r2SCAN+rVV10 run on adsorbed Cl adatom on a free-standing single puckered layer of GeSe (remark: not checked against measurements) finished: formation energy when neutral (from Cl2 gas) = -0.95 eV
HSE06 hybrid DFT run on OH on Se's site in free-standing monolayer WSe2 (2H) under 2% biaxial compression (remark: a lower bound, as the guest's own compounds aren't counted; not checked against measurements) finished: formation energy when neutral (W-rich, with O from O2 gas and H from H2 gas) = -1.08 eV, formation energy when neutral (Se-rich, with O from O2 gas and H from H2 gas) = -0.13 eV
HSE06 hybrid DFT run on H_int inside the layer in free-standing GaSe monolayer (remark: not checked against measurements) finished: formation energy when neutral (from H2 gas) = 1.67 eV
rev-vdW-DF2 run on vanadium on Mo's site beside O on Se's site in free-standing monolayer 2H-MoSe2 (remark: not checked against measurements) finished: formation energy when neutral (from bcc V, O2 gas, bcc Mo and solid Se) = -1.62 eV
r2SCAN+rVV10 run on F on S's site beside a vacancy of S in the same plane in free-standing monolayer 2H-WS2 (remark: a lower bound, as the guest's own compounds aren't counted; not checked against measurements) finished: formation energy when neutral (W-rich, with F from F2 gas) = 0.08 eV, formation energy when neutral (S-rich, with F from F2 gas) = 2.63 eV
HSE06 hybrid DFT run on free-standing 1T-PtSe2 monolayer with Ni replacing Pt beside a V_Se (remark: depends on the cell's size; a hybrid suits the metal reservoir poorly; not checked against measurements) finished: formation energy when neutral (from fcc Ni, fcc Pt and solid Se) = 2.40 eV
HSE06 hybrid DFT run on Hf-substitutional Sb in freestanding ML 1T-HfS2 (remark: a lower bound, as the guest's own compounds aren't counted; not checked against measurements) finished: formation energy when neutral (Hf-rich, with Sb from solid Sb) = 5.29 eV, formation energy when neutral (S-rich, with Sb from solid Sb) = -0.03 eV